{"compound": "TiNb2Mo5", "space_group": "Cm", "method": "DFT-r2SCAN", "cell parameter a [Å]": 9.574, "lattice parameter b [Å]": 4.505, "c [Å]": 6.396, "mass density [g/cm^3]": 9.146, "⟨d_NN⟩ [Å]": 2.723, "angle between the a and c axes of the conventional cell [°]": 110.1}